Simulation summary

crystal & case & method & remark & ν̃_harm [cm⁻¹] \\
\hline
a-SiO2 with 4.1 surface OH sites per nm² & band of the symmetric Si-C stretch of CH3 bonded to Si (mixed with the symmetric Si-O stretch of O bonded to two Si; motion of the slab's own bonds; one mode per cell) at the reacting site after the step O-H* + SiMe3(OEt) → O-SiMe3* + EtOH, supercell cross-section 1.5 nm² & GGA-PBEsol & such values missed their lab check in r2SCAN+rVV10; one small patch, and a learned potential made the glass; the product may have lower forms; less sure, as it couples to atoms that were held & 585 \\